Crystal	Functional	Remark	Calculated band gap of the slab [eV]
amorphous SiO2/largely crystalline HfO2 with a layer of Tm-Y oxide containing 50% Tm and 50% Y	r2SCAN with HSE06's opening	a learned potential made the glass; 4f levels left out	4.985
amorphous SiO2/largely crystalline HfO2 with an oxide layer of 75% V and 25% Ge	r2SCAN with HSE06's opening	a learned potential made the glass	3.052
amorphous SiO2/largely crystalline HfO2 with an oxide layer of 75% Y and 25% W	r2SCAN with HSE06's opening	a learned potential made the glass	4.248
amorphous SiO2/largely crystalline HfO2 with an oxide layer of 50% B and 50% Ca	r2SCAN with HSE06's opening	a learned potential made the glass	4.931